DFT results

R-3m KTbS2(10-14) on Fd-3m Ge(110) | r2SCAN+rVV10 | work of separation 0.586 J/m² | shortest distance across 2.45 Å | interface dipole -1.43 eV